First-principles data

Q: What does PBEsol give for Sn2Ge3Se2Te3 (Cm) (+1.5% equibiaxial strain in (001))?
A: The lattice constant a is 22.30 Å, the lattice constant b is 4.241 Å, the lattice constant c is 6.029 Å, the density is 6.069 g/cm³, the mean distance to the nearest neighbour is 2.769 Å and the shortest distance from Sn to its first shell of neighbours is 2.813 Å.

Task: estimate the LAK result for hexagonal diamond Si (+0.5% equibiaxial strain in (10-10)).
Answer: energy relative to the unstrained cell 0.722 meV/atom and mean in-plane stress, positive in tension 1.159 GPa

Q: What does rev-vdW-DF2 give for SnSeTe (R3m)?
A: The lowest optical phonon at the zone centre (negative if imaginary) is 56.14 cm⁻¹.

Q: What does r2SCAN give for ordered Sn0.1Si0.4Ge0.5 (I-4m2) (under uniaxial strain of +2% in the [001] direction)?
A: The calculated smallest direct gap is 0.512 eV.

Task: estimate the LCBOP (force field) result for hexagonal diamond (C) (+1.6% equibiaxial strain in (0001)).
Answer: energy relative to the unstrained cell 10.87 meV/atom and mean in-plane stress, positive in tension 18.62 GPa

Task: estimate the PBE result for VFePt3Ni3 (P-4m2).
Answer: density 13.69 g/cm³, mean distance to the nearest neighbour 2.615 Å, lattice constant a 3.744 Å, lattice constant c 7.512 Å and mean distance from the V site to its 12 nearest neighbours 2.680 Å

Q: What does SCAN give for RuNi2Sn (Fm-3m)?
A: The volume is 13 Å³/atom.

Task: estimate the r2SCAN result for Sr2InTaO6 (P4/mmm) (on the lattice of Sr2InVO6).
Answer: mean distance to the nearest neighbour 2.108 Å and mean distance from the Ta site to its 6 nearest neighbours 1.969 Å